{"compound": "hydroxylated monoclinic HfO2(-111), with 2.3 terminal OH and 2.3 bridging OH per nm²", "system": "reaction O-[C3H9Si]* + Hf(NMe2)4 → O-Hf(NMe2)3* + [C3H9Si]NMe2 (Hf(NMe2)4 = tetrakis(dimethylamido)hafnium) at a full inhibitor layer of (dimethylamino)trimethylsilane (bound by SiMe3(NMe2) + H* → SiC3H9* + C2H7N; 3.1 per nm²), 1.31 nm² cell, gas at 10 Pa", "method": "transition-state theory on rev-vdW-DF2//r²SCAN+rVV10", "remark": "not checked against measurements; from a constrained structure, not a true saddle; with estimated vibrations", "Arrhenius E_a of the reaction from the adsorbed state at 250 °C [eV]": 3.70, "log10 of the surface reaction rate constant relative to the adsorbed state, k in s⁻¹, T = 250 °C": -29.1, "log10 γ (γ = reaction probability per collision) at 250 °C": -43.7}